Mg2NbN3 in No. 15 was studied in PET-MAD-S 1.6+D3(BJ) (machine-learned potential), where its ΔE_f equals -1.3 eV per atom.
W3TiRh2 in Fmm2 was studied in r²SCAN+SOC (remark: doubtful: it includes the strain energy of another functional's geometry), where its ΔE_f equals 0.0 eV per atom.
TiOs2Sn in Fm-3m was studied in DFT (PBEsol), where its ΔE_f equals -0.2 eV per atom.
MoSnPb in No. 46 was studied in WC (remark: doubtful: it includes the strain energy of another functional's geometry), where its ΔE_f equals 0.2 eV per atom.
Ta4Nb3 in No. 191 was studied in AM05 (remark: doubtful: it includes the strain energy of another functional's geometry), where its ΔE_f equals 0.2 eV per atom.
Within HSE06 hybrid DFT, TiIrGe in No. 187 (remark: doubtful: it includes the strain energy of another functional's geometry) is found to have a ΔE_f of -0.8 eV per atom.
Within PET-OMAD-S (machine-learned potential), Cd2Hg2SeTe3 in R3m is found to have a ΔE_f of -0.3 eV per atom.
Within optB88-vdW, Cd2Hg2ZnTe5 in No. 160 is found to have a ΔE_f of -0.3 eV per atom.
Within vdW-DF-cx, MgZrNi2 in No. 38 is found to have a ΔE_f of -0.3 eV per atom.
Within HSE06 hybrid DFT, HfVTa4Nb4 in P-1 is found to have a ΔE_f of 0.1 eV per atom.
perovskite lanthanum lutetium oxide was studied in PBEsol+D3 (remark: doubtful: it includes the strain energy of another functional's geometry), where its ΔE_f equals -3.6 eV per atom.
Within vdW-DF3-opt2, Cd2Zn3S3Se2 in No. 160 (remark: doubtful: it includes the strain energy of another functional's geometry) is found to have a ΔE_f of -0.7 eV per atom.
Within r2SCAN meta-GGA, SrCaAsCl in No. 160 is found to have a ΔE_f of -1.9 eV per atom.
Within SevenNet-0 (machine-learned potential), NbMo2AlC2 in No. 194 is found to have a ΔE_f of -0.4 eV per atom.
Within OFR2, Ag3Ga in No. 221 is found to have a ΔE_f of 0.0 eV per atom.
Within DFT (PBEsol), In4GaP4As in No. 44 is found to have a ΔE_f of -0.2 eV per atom.